Relaxed structures from a DFT study of Sn on Si's site near the interface of Si4O5N2 on Si(001)

They can include metastable forms and reference structures, such as a clean host or a free molecule. Learned potentials proposed many of the starting structures, and made any amorphous part.

A periodic cell (H6N22O54Si153Sn, charge -2), relaxed in r2SCAN:
236
Lattice="11.5491 0 0 0 11.5491 0 -0.5436 -0.5228 28.8671" pbc="T T T"
O 10.898 7.387 0.203
O 0.433 11.32 0.296
O 3.313 11.304 0.323
Si 2.185 3.204 0.47
Si 10.343 11.428 0.478
Si 9.379 3.819 0.555
O 5.027 6.026 0.578
Si 4.541 7.569 0.645
Si 4.957 11.252 0.628
Si 5.21 3.274 0.805
O 1.591 4.663 0.948
Si 9.451 7.498 1.042
Si 2.261 7.743 1.057
Si 1.866 11.352 1.145
Si 9.604 1.784 1.806
O 5.584 8.077 1.789
Si 5.406 5.236 2.015
Si 9.539 9.631 1.975
Si 5.528 1.459 2.118
Si 9.375 5.527 2.203
Si 1.704 5.779 2.16
Si 1.902 1.789 2.286
Si 5.553 9.659 2.279
Si 1.823 9.499 2.464
Si 7.615 1.736 3.24
Si 11.391 1.885 3.409
Si 7.357 5.606 3.373
Si 7.616 9.667 3.402
Si 3.625 5.569 3.531
Si 11.332 5.644 3.507
Si 11.318 9.499 3.542
Si 3.763 1.72 3.65
Si 3.727 9.576 3.762
Si 7.486 3.664 4.722
Si 7.495 7.607 4.703
Si 11.366 -0.062 4.809
Si 7.596 -0.045 4.823
Si 3.698 3.689 4.931
Si 11.373 3.731 4.865
Si 3.698 7.522 4.897
Si 11.312 7.566 4.879
Si 3.683 11.454 5.08
Si 9.477 -0.088 6.211
Si 1.74 3.695 6.244
Si 5.648 3.693 6.224
Si 9.401 3.715 6.162
Si 1.728 7.553 6.205
Si 5.646 7.562 6.198
Si 9.371 7.558 6.181
Si 1.687 -0.103 6.259
Si 5.686 -0.108 6.251
Si 9.416 5.636 7.546
Si 9.43 9.504 7.529
Si 1.724 1.793 7.618
Si 5.629 1.789 7.604
Si 9.443 1.815 7.576
Si 1.739 5.639 7.582
Si 5.642 5.634 7.56
Si 1.715 9.49 7.55
Si 5.621 9.491 7.562
Si 3.679 1.766 8.928
Si 3.693 5.645 8.925
Si 11.35 5.636 8.932
Si 3.653 9.505 8.888
Si 7.532 9.506 8.929
Si 11.354 9.495 8.911
Si 7.533 1.774 8.956
Si 11.358 1.788 8.959
Si 7.529 5.638 8.954
Si 3.656 -0.157 10.296
Si -0.184 -0.149 10.319
Si 7.515 -0.147 10.335
Si -0.173 3.702 10.303
Si 3.68 3.688 10.27
Si 7.517 3.694 10.288
Si -0.177 7.593 10.276
Si 3.657 7.6 10.268
Si 7.528 7.588 10.286
Si 9.435 3.65 11.621
Si 1.769 3.66 11.642
Si 5.592 3.694 11.634
Si 9.46 7.613 11.626
Si 5.582 7.663 11.612
Si 1.755 -0.163 11.687
Si 5.558 -0.154 11.672
Si 9.45 -0.15 11.69
Si 1.745 7.561 11.65
Si 9.479 5.622 12.842
Si 5.534 5.701 12.853
Si 5.553 1.766 13.018
Si 1.752 5.594 12.963
Si 1.742 1.757 13.065
Si 9.436 1.765 13.06
Si 1.798 9.462 13.067
Si 5.608 9.525 13.113
Si 9.441 9.494 13.075
Si 7.513 5.777 14.049
Si -0.217 5.441 14.252
Si 3.689 5.679 14.316
Si -0.193 1.709 14.444
Si 7.471 1.729 14.385
Si 3.67 1.813 14.442
Si -0.154 9.41 14.39
Si 3.7 9.454 14.525
Si 7.549 9.615 14.519
Si 7.321 3.862 15.293
Si -0.134 7.364 15.532
Si 7.52 7.543 15.604
Si 3.604 3.807 15.748
Si -0.198 -0.25 15.793
Si 3.725 -0.108 15.811
Si -0.269 3.615 15.834
Si 3.723 7.476 15.884
Si 7.613 -0.028 16.043
Si 9.065 3.856 16.748
Si 5.613 4.446 16.799
Si 9.48 7.079 16.779
Si 1.674 6.872 16.924
Si 1.73 0.171 17.009
H 1.702 1.668 17.049
Si 5.771 6.789 16.955
Si 1.692 4.38 17.051
Si 5.575 -0.063 17.293
Si 9.666 -0.065 17.446
N 9.285 5.422 17.427
O 8.301 2.754 17.785
O 1.354 7.827 18.24
O 5.366 10.099 18.22
N 5.64 1.33 18.408
O 6.029 3.943 18.35
N 9.769 7.626 18.426
O 10.245 1.094 18.493
O 1.966 3.717 18.544
O 6.277 6.955 18.523
O 9.451 10.228 18.465
Si 6.889 2.588 18.588
Si 9.702 5.999 18.956
Si 1.831 -0.066 19.337
Si 9.374 8.929 19.422
O 11.13 5.44 19.483
N 3.546 -0.121 19.602
O 3.404 8.654 19.57
Si 4.419 9.925 19.551
Si 1.794 8.362 19.689
Si 4.527 1.304 19.761
N 1.035 1.482 19.934
Si 7.136 7.039 19.894
Si 10.856 1.316 19.992
Si 1.913 3.032 20.012
N 7.79 8.645 20.023
N 1.172 9.982 20.043
O 7.38 2.299 20.095
N 8.491 5.912 20.14
N 3.479 2.515 20.541
O 1.353 7.095 20.696
O 7.547 -0.326 20.805
O 10.095 2.507 20.796
Si 0.448 5.689 20.838
O 10.354 9.03 20.769
O 5.397 9.685 20.821
O 10.597 0.001 20.894
O 1.324 4.279 20.975
H 6.149 6.809 20.951
Si 7.003 9.722 21.074
Si 7.024 1.162 21.213
Si -0.114 10.198 21.168
N 5.347 1.123 21.314
Si 9.025 5.633 21.745
Si 3.866 1.599 22.037
H 2.859 0.536 22.061
N 10.758 5.851 22.059
Si 9.238 2.643 22.191
O 8.633 4.138 22.226
O 7.965 1.649 22.43
O 8.109 6.683 22.572
O 7.309 9.255 22.612
O 0.538 10.37 22.652
Si 7.24 7.802 23.332
O 10.223 2.32 23.406
O 5.656 7.401 23.38
O 3.982 2.027 23.603
Si 10.969 6.129 23.757
H 1.061 4.526 23.917
O 10.822 7.712 24.117
Si 1.023 10.888 24.141
O 2.542 -0.085 24.326
O 3.242 8.079 24.325
H 7.109 4.375 24.388
N 0.855 5.415 24.358
O 9.633 5.519 24.471
O 0.074 0.537 24.625
Si 4.717 7.506 24.695
Si 3.606 1.025 24.871
Si 10.491 1.666 24.862
N 7.848 7.75 24.936
N 0.895 9.482 25.098
N 7.128 4.963 25.209
Si 10.918 8.779 25.342
O 4.933 0.261 25.401
O 4.614 6.032 25.401
Si 8.403 6.094 25.354
O 9.792 9.933 25.371
O 9.202 0.923 25.536
Si 2.202 8.492 25.526
O 10.936 2.877 25.779
N 5.386 8.627 25.814
O 3.048 1.967 26.049
Si 1.319 5.532 26.031
Si 7.066 8.839 26.04
N 7.286 10.556 26.025
Si 5.745 5.153 26.197
O 1.803 7.077 26.195
Si 8.918 11.029 26.21
O 2.47 4.462 26.445
Si 5.938 -0.082 26.649
O 2.963 9.388 26.625
N 5.121 3.67 26.791
O 10.862 8.029 26.767
Si 3.423 3.262 26.978
N 8.896 6.178 26.983
N 0.016 5.37 27.111
Si 4.45 9.109 27.162
O 6.495 1.298 27.291
O 6.308 6.027 27.459
Si 10.484 6.614 27.47
Sn 10.774 3.528 27.633
O 7.451 8.392 27.558
O 9.283 11.035 27.797
Si 6.135 2.766 27.923
N 5.099 10.541 27.871
Si 7.632 6.815 27.981
O 0.662 2.249 28.137
O 4.358 7.878 28.185
O 7.571 3.422 28.348
H 1.17 7.452 28.576
N 3.218 2.84 28.653

A periodic cell (H6N22O54Si153Sn, charge -2), relaxed in r2SCAN:
236
Lattice="11.5491 0 0 0 11.5491 0 -0.5436 -0.5228 28.8671" pbc="T T T"
O 10.865 7.407 0.187
Si 9.263 4.09 0.276
O 0.474 11.226 0.266
O 3.345 11.284 0.333
Si 10.384 11.262 0.52
O 5.156 6.042 0.561
Si 4.579 7.556 0.629
Si 4.986 11.272 0.649
O 9.388 2.554 0.731
Si 2.171 3.513 0.721
Si 5.186 3.304 0.792
Si 9.418 7.46 1.037
Si 2.29 7.57 1.034
Si 1.891 11.303 1.135
O 5.603 8.088 1.778
Si 9.621 1.469 1.96
Si 5.47 5.241 2.01
Si 1.831 5.504 2.045
Si 9.558 9.531 2.011
Si 5.529 1.482 2.119
Si 9.393 5.485 2.176
Si 1.897 1.767 2.279
Si 5.578 9.66 2.289
Si 1.856 9.391 2.412
Si 7.608 1.663 3.306
Si 11.421 5.518 3.405
Si 7.401 5.557 3.389
Si 7.633 9.625 3.425
Si 11.424 1.789 3.468
Si 3.679 5.551 3.519
Si 11.369 9.411 3.536
Si 3.76 1.69 3.65
Si 3.738 9.533 3.751
Si 7.5 3.615 4.744
Si 7.52 7.56 4.712
Si 11.361 7.447 4.819
Si 11.392 11.388 4.83
Si 3.723 3.665 4.921
Si 11.391 3.672 4.862
Si 3.727 7.488 4.899
Si 7.582 11.443 4.867
Si 3.689 11.412 5.069
Si 9.42 7.499 6.15
Si 1.763 3.67 6.237
Si 5.66 3.665 6.232
Si 9.424 3.678 6.163
Si 1.75 7.5 6.191
Si 5.666 7.525 6.206
Si 9.492 11.411 6.217
Si 1.707 11.395 6.272
Si 5.674 11.389 6.273
Si 9.431 5.6 7.545
Si 1.724 9.437 7.549
Si 9.449 9.446 7.522
Si 1.737 1.762 7.61
Si 5.633 1.755 7.605
Si 9.462 1.774 7.574
Si 1.757 5.605 7.586
Si 5.647 5.603 7.571
Si 5.627 9.443 7.582
Si 3.685 1.742 8.93
Si 3.702 5.624 8.934
Si 11.364 5.613 8.932
Si 3.656 9.466 8.895
Si 7.55 9.469 8.929
Si 11.366 9.467 8.911
Si 7.545 1.746 8.95
Si 11.373 1.764 8.957
Si 7.542 5.614 8.954
Si -0.178 -0.173 10.315
Si 3.657 -0.183 10.292
Si 7.524 -0.175 10.327
Si -0.168 3.68 10.301
Si 3.684 3.664 10.272
Si 7.523 3.668 10.281
Si -0.172 7.57 10.28
Si 3.655 7.575 10.282
Si 7.534 7.562 10.293
Si 1.771 3.649 11.643
Si 9.438 3.635 11.618
Si 5.599 3.678 11.63
Si 9.465 7.601 11.633
Si 5.586 7.65 11.618
Si 1.758 -0.176 11.689
Si 5.564 -0.169 11.665
Si 9.455 -0.161 11.688
Si 1.742 7.554 11.664
Si 9.477 5.607 12.84
Si 5.533 5.685 12.851
Si 5.555 1.753 13.014
Si 1.747 5.582 12.965
Si 1.738 1.749 13.065
Si 9.433 1.754 13.059
Si 1.791 9.459 13.079
Si 5.609 9.518 13.116
Si 9.439 9.49 13.081
Si 7.511 5.77 14.046
Si -0.223 5.436 14.253
Si 3.687 5.673 14.311
Si -0.197 1.712 14.445
Si 7.468 1.726 14.386
Si 3.671 1.814 14.436
Si -0.161 9.42 14.405
Si 3.697 9.46 14.527
Si 7.546 9.623 14.525
Si 7.313 3.859 15.294
Si -0.141 7.363 15.528
Si 7.512 7.544 15.593
Si 3.596 3.806 15.748
Si -0.208 -0.233 15.809
Si 3.724 -0.098 15.813
Si -0.28 3.616 15.839
Si 3.717 7.477 15.87
Si 7.608 -0.017 16.058
Si 9.052 3.86 16.754
Si 5.603 4.456 16.795
Si 9.47 7.083 16.769
Si 5.76 6.8 16.944
Si 1.672 6.868 16.911
Si 1.73 0.203 17.004
H 1.704 1.701 17.031
Si 1.683 4.38 17.052
Si 5.565 -0.038 17.306
N 9.266 5.429 17.426
Si 9.66 -0.032 17.469
O 8.286 2.767 17.799
O 1.362 7.824 18.225
O 5.346 10.122 18.226
N 5.628 1.35 18.432
O 6.014 3.966 18.35
N 9.753 7.64 18.413
O 10.215 1.114 18.547
O 6.254 6.985 18.513
O 9.459 10.245 18.467
Si 6.873 2.613 18.603
O 1.953 3.734 18.553
Si 9.674 6.017 18.952
Si 1.817 -0.038 19.328
Si 9.366 8.942 19.411
O 11.097 5.452 19.488
N 3.529 -0.097 19.619
O 3.396 8.673 19.58
Si 4.404 9.95 19.559
Si 1.786 8.376 19.67
Si 4.509 1.328 19.783
N 1.017 1.502 19.95
Si 7.11 7.082 19.884
Si 10.841 1.326 20.043
Si 1.891 3.056 20.024
N 7.775 8.685 20.007
N 1.15 9.995 19.989
O 7.357 2.352 20.118
N 8.459 5.953 20.134
N 3.458 2.543 20.559
O 1.328 7.119 20.686
O 7.533 -0.272 20.782
Si 0.417 5.718 20.838
O 10.351 9.027 20.756
O 5.391 9.722 20.823
O 10.604 0.001 20.939
O 10.095 2.505 20.881
H 6.123 6.862 20.943
O 1.294 4.306 20.983
Si 6.999 9.772 21.056
Si -0.105 10.186 21.145
Si 7.004 1.204 21.226
N 5.328 1.159 21.341
Si 8.987 5.681 21.74
H 2.851 0.565 22.083
Si 3.846 1.638 22.063
N 10.72 5.901 22.055
Si 9.194 2.697 22.242
O 8.579 4.188 22.21
O 7.938 1.677 22.455
O 8.082 6.74 22.571
O 7.324 9.325 22.594
O 0.62 10.295 22.599
Si 7.226 7.879 23.321
O 5.636 7.505 23.361
O 10.103 2.485 23.537
O 3.937 2.084 23.629
Si 10.932 6.19 23.749
H 1.089 4.631 23.855
O 10.783 7.767 24.14
Si 1.021 10.897 24.077
O 2.503 -0.021 24.347
N 0.834 5.492 24.323
O 3.225 8.194 24.31
O -0.018 0.52 24.391
H 7.071 4.446 24.36
O 9.599 5.568 24.47
Si 4.696 7.604 24.676
Si 3.564 1.088 24.906
Si 10.534 1.684 24.872
N 7.825 7.827 24.926
N 0.872 9.547 25.1
N 7.077 5.037 25.18
Si 8.359 6.165 25.335
O 4.897 0.322 25.423
O 4.561 6.118 25.35
Si 10.894 8.851 25.35
O 9.77 10.005 25.376
Si 2.191 8.576 25.525
O 9.287 0.998 25.68
O -0.284 2.744 25.805
N 5.373 8.703 25.815
Si 1.295 5.621 25.991
Si 7.053 8.919 26.041
N 7.285 10.642 26.035
O 2.998 2.01 26.102
Si 5.682 5.234 26.155
O 1.801 7.152 26.175
Si 8.927 -0.47 26.277
O 2.405 4.529 26.436
O 2.953 9.461 26.631
Si 5.929 -0.006 26.657
N 5.025 3.762 26.754
O 10.84 8.134 26.793
Si 3.341 3.339 27.008
N -0.035 5.476 27.029
N 8.859 6.263 26.959
Si 4.44 9.174 27.172
O 6.477 1.401 27.255
Sn 10.668 3.658 27.446
O 6.253 6.151 27.381
Si 10.445 6.706 27.447
O 7.439 8.467 27.561
Si 6.048 2.863 27.856
N 5.11 10.599 27.881
O 9.27 10.975 27.864
Si 7.586 6.88 27.96
O 7.407 3.703 28.185
O 4.334 7.944 28.199
O 0.475 2.711 28.51
H 1.21 7.313 28.555
N 3.145 2.982 28.707

A periodic cell (H6N22O54Si153Sn), relaxed in r2SCAN:
236
Lattice="11.5491 0 0 0 11.5491 0 -0.5436 -0.5228 28.8671" pbc="T T T"
O 10.895 7.389 0.205
O 0.415 11.323 0.332
O 3.308 11.306 0.347
Si 2.18 3.198 0.473
Si 9.39 3.827 0.527
Si 10.324 11.427 0.473
O 5.031 6.024 0.586
Si 4.954 11.246 0.623
Si 4.543 7.567 0.651
Si 5.203 3.272 0.798
O 1.577 4.649 0.968
Si 9.446 7.496 1.031
Si 2.26 7.738 1.051
Si 1.857 11.349 1.158
Si 9.608 1.794 1.806
O 5.569 8.065 1.821
Si 5.4 5.232 2.016
Si 9.536 9.622 1.977
Si 5.522 1.46 2.123
Si 9.384 5.529 2.198
Si 1.704 5.778 2.161
Si 1.9 1.787 2.297
Si 5.541 9.655 2.284
Si 1.819 9.489 2.466
Si 7.61 1.73 3.255
Si 11.388 1.888 3.417
Si 7.363 5.592 3.37
Si 7.609 9.665 3.404
Si 3.623 5.571 3.535
Si 11.334 5.646 3.515
Si 11.315 9.498 3.543
Si 3.761 1.714 3.658
Si 3.718 9.575 3.77
Si 7.497 3.66 4.723
Si 7.495 7.602 4.689
Si 7.59 -0.051 4.826
Si 11.36 -0.062 4.805
Si 3.701 3.687 4.929
Si 11.376 3.733 4.87
Si 3.697 7.522 4.899
Si 11.312 7.567 4.879
Si 3.676 11.452 5.086
Si 9.475 -0.085 6.21
Si 1.745 3.693 6.246
Si 5.651 3.681 6.219
Si 9.408 3.713 6.166
Si 1.727 7.552 6.204
Si 5.647 7.558 6.191
Si 9.368 7.559 6.175
Si 1.679 -0.098 6.259
Si 5.682 -0.111 6.251
Si 1.709 9.493 7.546
Si 9.426 9.504 7.534
Si 1.723 1.792 7.622
Si 5.631 1.784 7.608
Si 9.445 1.812 7.584
Si 1.743 5.639 7.584
Si 5.654 5.631 7.559
Si 9.412 5.638 7.551
Si 5.63 9.485 7.562
Si 3.68 1.765 8.928
Si 3.699 5.641 8.916
Si 11.351 5.638 8.929
Si 3.653 9.505 8.873
Si 7.533 9.504 8.936
Si 11.353 9.495 8.909
Si 7.534 1.774 8.962
Si 11.361 1.789 8.964
Si 7.531 5.636 8.961
Si -0.179 -0.153 10.316
Si 3.661 -0.159 10.286
Si 7.517 -0.145 10.337
Si -0.177 3.705 10.3
Si 3.683 3.688 10.266
Si 7.518 3.694 10.292
Si -0.175 7.594 10.272
Si 3.662 7.603 10.252
Si 7.532 7.588 10.289
Si 1.77 3.665 11.639
Si 5.592 3.695 11.638
Si 9.436 3.652 11.625
Si 1.748 7.562 11.649
Si 9.464 7.609 11.63
Si 5.58 7.666 11.611
Si 1.762 -0.167 11.686
Si 5.559 -0.151 11.673
Si 9.453 -0.149 11.689
Si 9.48 5.621 12.847
Si 5.532 5.705 12.854
Si 5.557 1.767 13.023
Si 1.753 5.594 12.964
Si 1.744 1.759 13.058
Si 9.44 1.767 13.058
Si 1.803 9.461 13.072
Si 5.612 9.525 13.113
Si 9.446 9.495 13.073
Si 7.513 5.783 14.044
Si -0.215 5.44 14.251
Si 3.69 5.68 14.313
Si -0.187 1.707 14.438
Si 7.477 1.73 14.382
Si 3.669 1.814 14.439
Si -0.152 9.412 14.388
Si 3.708 9.456 14.525
Si 7.554 9.62 14.512
Si 7.326 3.865 15.284
Si -0.13 7.364 15.529
Si 7.527 7.549 15.6
Si 3.605 3.81 15.745
Si -0.188 -0.249 15.792
Si 3.726 -0.106 15.81
Si -0.268 3.611 15.831
Si 3.729 7.476 15.882
Si 7.614 -0.021 16.044
Si 9.066 3.858 16.747
Si 5.616 4.446 16.795
Si 9.485 7.079 16.783
Si 1.677 6.88 16.931
Si 1.736 0.167 17.015
H 1.719 1.667 17.026
Si 5.777 6.797 16.957
Si 1.694 4.375 17.058
Si 5.574 -0.058 17.297
N 9.292 5.422 17.42
Si 9.672 -0.064 17.45
O 8.299 2.749 17.763
O 1.355 7.834 18.236
O 5.364 10.098 18.205
O 6.037 3.947 18.338
N 5.639 1.337 18.398
N 9.772 7.628 18.42
O 9.449 10.223 18.449
O 10.253 1.099 18.481
O 1.971 3.712 18.54
O 6.283 6.953 18.515
Si 6.893 2.587 18.584
Si 9.706 6 18.958
Si 1.835 -0.064 19.349
Si 9.374 8.93 19.422
O 11.137 5.444 19.475
Si 4.422 9.926 19.546
N 3.552 -0.118 19.591
O 3.406 8.656 19.554
Si 1.798 8.365 19.692
Si 4.53 1.309 19.761
N 1.038 1.482 19.929
Si 7.138 7.039 19.896
Si 10.859 1.319 19.99
Si 1.917 3.033 20.016
N 7.79 8.645 20.017
N 1.176 9.985 20.047
O 7.389 2.296 20.085
N 8.493 5.912 20.135
N 3.483 2.517 20.54
O 1.356 7.096 20.69
O 7.551 -0.327 20.797
O 10.1 2.51 20.791
Si 0.45 5.691 20.837
O 10.358 9.031 20.761
O 5.401 9.686 20.811
O 10.593 0 20.878
H 6.144 6.808 20.945
O 1.326 4.28 20.97
Si 7.005 9.723 21.072
Si 7.032 1.161 21.21
Si -0.115 10.201 21.17
N 5.354 1.128 21.308
Si 9.026 5.633 21.745
Si 3.875 1.6 22.038
H 2.87 0.534 22.057
N 10.759 5.854 22.056
Si 9.244 2.644 22.19
O 8.636 4.138 22.223
O 7.973 1.648 22.424
O 8.107 6.683 22.569
O 7.309 9.254 22.608
O 0.526 10.383 22.656
Si 7.239 7.802 23.331
O 10.229 2.323 23.407
O 5.654 7.403 23.381
O 3.988 2.025 23.605
Si 10.969 6.129 23.755
H 1.072 4.531 23.913
O 10.82 7.711 24.12
Si 1.017 10.894 24.146
O 2.537 -0.082 24.325
O 3.238 8.083 24.33
H 7.107 4.37 24.389
N 0.853 5.413 24.361
O 9.633 5.517 24.471
O 0.073 0.542 24.645
Si 4.713 7.506 24.694
Si 3.602 1.025 24.87
Si 10.482 1.665 24.863
N 7.846 7.747 24.937
N 0.891 9.486 25.102
N 7.125 4.958 25.211
Si 8.401 6.09 25.349
Si 10.915 8.78 25.341
O 4.926 0.263 25.412
O 4.609 6.031 25.402
O 9.786 9.932 25.374
O 9.19 0.924 25.534
Si 2.198 8.495 25.529
O 10.906 2.88 25.791
N 5.384 8.622 25.821
O 3.041 1.968 26.049
Si 1.319 5.536 26.029
Si 7.064 8.835 26.04
N 7.281 10.554 26.032
Si 5.741 5.152 26.191
O 1.798 7.08 26.203
Si 8.912 11.03 26.204
O 2.462 4.464 26.458
O 2.957 9.382 26.64
Si 5.935 -0.083 26.651
N 5.116 3.67 26.794
O 10.856 8.033 26.77
Si 3.418 3.261 26.973
N 8.893 6.17 26.984
N 0.017 5.375 27.119
Si 4.448 9.106 27.163
O 6.492 1.293 27.307
O 6.3 6.02 27.463
Si 10.479 6.618 27.466
Sn 10.785 3.539 27.63
O 7.45 8.388 27.562
O 9.277 11.042 27.798
Si 6.129 2.766 27.915
N 5.095 10.541 27.878
Si 7.625 6.81 27.971
O 0.642 2.237 28.157
O 4.371 7.889 28.208
O 7.559 3.424 28.361
H 1.166 7.447 28.574
N 3.21 2.836 28.656

A periodic cell (H6N22O54Si153Sn), relaxed in r2SCAN:
236
Lattice="11.5491 0 0 0 11.5491 0 -0.5436 -0.5228 28.8671" pbc="T T T"
O 10.888 7.384 0.17
Si 9.308 3.431 0.289
O 3.276 11.349 0.317
O 0.367 11.392 0.298
Si 10.268 11.423 0.517
O 5.108 6.036 0.58
Si 4.556 7.556 0.647
Si 4.922 11.263 0.611
Si 2.121 3.645 0.7
Si 5.12 3.284 0.787
Si 2.259 7.629 1.014
Si 9.46 7.574 1.022
O 9.942 4.711 1.053
Si 1.818 11.381 1.113
O 5.542 8.08 1.835
Si 9.441 1.7 1.876
Si 5.466 5.233 2.005
Si 9.547 9.65 1.993
Si 5.428 1.472 2.123
Si 1.799 5.598 2.089
Si 1.767 1.86 2.22
Si 9.521 5.708 2.313
Si 5.524 9.675 2.275
Si 1.804 9.458 2.383
Si 7.504 1.687 3.303
Si 11.289 1.894 3.41
Si 7.435 5.561 3.358
Si 7.6 9.661 3.397
Si 3.683 5.588 3.523
Si 11.336 9.496 3.536
Si 3.643 1.758 3.617
Si 11.468 5.659 3.565
Si 3.682 9.591 3.734
Si 7.486 3.643 4.733
Si 7.521 7.587 4.672
Si 11.348 -0.06 4.796
Si 7.54 -0.083 4.853
Si 3.688 3.706 4.921
Si 11.369 3.727 4.882
Si 3.712 7.544 4.884
Si 11.389 7.585 4.901
Si 3.616 -0.075 5.043
Si 9.457 -0.093 6.2
Si 5.636 3.679 6.217
Si 9.401 3.711 6.173
Si 1.773 7.576 6.236
Si 5.663 7.559 6.174
Si 9.402 7.551 6.153
Si 5.622 11.431 6.239
Si 1.656 -0.092 6.264
Si 1.741 3.695 6.251
Si 9.413 5.641 7.547
Si 9.435 9.495 7.523
Si 1.726 1.796 7.628
Si 5.62 1.777 7.601
Si 9.447 1.803 7.579
Si 1.745 5.644 7.591
Si 5.645 5.634 7.552
Si 1.722 9.51 7.567
Si 5.614 9.481 7.555
Si 3.68 1.762 8.934
Si 3.699 5.64 8.924
Si 11.35 5.641 8.932
Si 3.659 9.505 8.892
Si 7.532 9.504 8.919
Si 11.354 9.495 8.912
Si 7.531 1.766 8.95
Si 11.361 1.787 8.965
Si 7.528 5.64 8.953
Si -0.175 -0.153 10.319
Si 3.67 -0.159 10.298
Si 7.523 -0.15 10.329
Si -0.176 3.703 10.299
Si 3.687 3.685 10.269
Si 7.52 3.69 10.277
Si -0.176 7.595 10.28
Si 3.658 7.601 10.266
Si 7.528 7.592 10.284
Si 9.434 3.648 11.619
Si 1.771 3.661 11.639
Si 5.602 3.688 11.633
Si 9.46 7.612 11.634
Si 5.583 7.664 11.617
Si 1.766 -0.169 11.691
Si 5.571 -0.154 11.675
Si 9.456 -0.151 11.689
Si 1.744 7.562 11.664
Si 9.478 5.616 12.842
Si 5.541 5.695 12.849
Si 5.571 1.764 13.022
Si 1.756 5.586 12.967
Si 1.75 1.756 13.062
Si 9.444 1.765 13.058
Si 1.803 9.466 13.087
Si 5.619 9.525 13.119
Si 9.45 9.498 13.083
Si 7.516 5.772 14.046
Si -0.216 5.432 14.246
Si 3.699 5.665 14.308
Si -0.183 1.705 14.44
Si 7.485 1.722 14.388
Si 3.683 1.81 14.435
Si -0.153 9.422 14.41
Si 3.715 9.457 14.53
Si 7.559 9.624 14.525
Si 7.331 3.855 15.29
Si -0.125 7.355 15.523
Si 7.53 7.544 15.593
Si 3.62 3.8 15.749
Si -0.184 -0.231 15.822
Si 3.748 -0.101 15.815
Si -0.262 3.606 15.833
Si 3.741 7.465 15.867
Si 7.629 -0.015 16.067
Si 9.07 3.843 16.75
Si 5.63 4.438 16.808
Si 9.487 7.066 16.77
Si 1.693 6.849 16.905
Si 1.76 0.194 17.01
H 1.74 1.692 17.009
Si 5.781 6.792 16.951
Si 1.708 4.352 17.062
Si 5.588 -0.047 17.319
N 9.286 5.412 17.41
Si 9.684 -0.04 17.502
O 8.311 2.743 17.783
O 1.389 7.8 18.21
O 5.371 10.1 18.208
N 5.659 1.334 18.44
O 6.053 3.944 18.353
N 9.767 7.616 18.404
O 1.985 3.695 18.55
O 6.276 6.974 18.509
O 9.466 10.214 18.456
O 10.231 1.089 18.591
Si 6.912 2.588 18.619
Si 9.694 5.992 18.947
Si 1.854 -0.063 19.335
Si 9.383 8.914 19.413
O 11.123 5.426 19.462
N 3.567 -0.12 19.615
O 3.432 8.643 19.556
Si 4.435 9.924 19.552
Si 1.821 8.346 19.659
Si 4.546 1.306 19.802
Si 7.129 7.054 19.89
N 1.052 1.467 19.955
Si 1.921 3.024 20.032
N 7.799 8.655 20.017
N 1.183 9.964 19.96
Si 10.879 1.284 20.09
O 7.416 2.309 20.122
N 8.474 5.914 20.119
N 3.485 2.511 20.574
O 1.354 7.088 20.665
O 10.387 8.979 20.734
O 7.569 -0.307 20.817
Si 0.438 5.69 20.82
O 5.419 9.698 20.816
H 6.133 6.827 20.936
O 10.661 -0.054 20.968
O 10.162 2.455 20.958
O 1.316 4.279 20.97
Si 7.023 9.738 21.076
Si -0.059 10.121 21.137
Si 7.058 1.179 21.254
N 5.375 1.153 21.356
Si 9.001 5.637 21.728
N 10.734 5.864 22.029
H 2.914 0.5 22.087
Si 3.88 1.602 22.078
O 8.606 4.149 22.213
Si 9.253 2.673 22.312
O 7.999 1.642 22.484
O 8.089 6.691 22.556
O 7.322 9.267 22.611
O 0.704 10.152 22.571
Si 7.231 7.813 23.326
O 5.64 7.432 23.372
O 3.927 2.043 23.65
O 10.143 2.538 23.641
Si 10.933 6.173 23.718
H 1.095 4.625 23.826
Si 1.016 10.801 24.047
O 10.769 7.757 24.063
O -0.096 0.383 24.226
N 0.839 5.482 24.303
O 3.226 8.123 24.327
O 2.465 -0.058 24.366
H 7.055 4.388 24.36
O 9.623 5.542 24.465
Si 4.701 7.538 24.684
Si 3.555 1.023 24.905
Si 10.609 1.593 24.876
N 7.83 7.752 24.931
N 0.865 9.477 25.114
N 7.086 4.97 25.185
Si 8.374 6.089 25.342
Si 10.887 8.76 25.341
O 4.886 0.237 25.391
O 4.575 6.06 25.388
Si 2.189 8.509 25.537
O 9.766 9.909 25.453
O 9.322 0.925 25.623
O 0.022 2.454 25.824
N 5.378 8.644 25.818
Si 1.293 5.574 25.966
Si 7.064 8.854 26.033
N 7.275 10.581 26.014
O 3.047 1.931 26.15
Si 5.711 5.181 26.175
O 1.826 7.08 26.206
Si 8.913 11.043 26.253
O 2.384 4.433 26.392
Si 5.913 -0.079 26.626
O 10.865 7.926 26.716
O 2.947 9.39 26.651
N 5.055 3.708 26.78
Si 3.379 3.299 26.985
N -0.016 5.313 27.03
N 8.847 6.151 26.976
Si 4.444 9.117 27.164
O 6.441 1.318 27.257
O 6.271 6.049 27.44
Si 10.438 6.533 27.442
Sn -0.067 3.325 27.587
O 7.441 8.397 27.555
Si 6.022 2.76 27.893
N 5.082 10.557 27.873
O 9.173 10.989 27.862
O 9.749 2.5 27.968
Si 7.607 6.813 27.967
O 4.367 7.907 28.217
O 7.382 3.43 28.457
H 1.186 7.322 28.526
N 3.09 3.007 28.696
